| crystal | case | functional | remark | O 1s binding energy shift without final-state effects, relative to the O average in the defect-free film [eV] | initial-state O 1s core-level binding energy shift relative to the same atom in the defect-free structure [eV] |
|---|---|---|---|---|---|
| Ga-Zn-O in the amorphous phase (Ga:Zn at. ratio 2:1) | O atom (bonded to 2 Ga and 1 Zn; 3.07 Å from the defect) (the lower in shift of 2 such) at an O vacancy (charge +2; the missing O was bonded to 2 Ga and 1 Zn; nearest metals Ga at 2.3 Å, Zn at 2.3 Å, Ga at 2.4 Å, Ga at 3.1 Å and Ga at 3.4 Å) | DFT-r2SCAN | not checked against measurements; a learned potential made the glass; without the cell's charged background, about 0.2 eV higher per unit of positive charge; with the core hole its sign may differ | 0.11 | 0.35 |